Computed values

Y2Ti(AsF6)4F6 (C2/m) by r2SCAN meta-GGA → magnetic moment 0.00 μB/atom
Mg3TeO6 (R-3) by r2SCAN meta-GGA → magnetic moment 0.00 μB/atom